Calculated properties

Q: What does RPBE + dilute-defect thermodynamics give for an added Zr atom in Zr4Al3 [P6/mmm] (having taken the site of one Al, which it pushed off) (remark: not checked against measurements)?
A: The effective defect formation energy in the stoichiometric compound at low temperature is 4.58 eV.

Task: estimate the DD-r²SCAN result for an osmium dopant on an aluminum site in wurtzite AlN [P63mc, hexagonal] (total magnetic moment 0 μB for q = +1 and 1 μB for q = 0) (remark: from an extrapolated curve; such barriers missed their lab check, and real ones can be far lower).
Answer: classical electron capture barrier at charge +1 from the configuration coordinate diagram 1.71 eV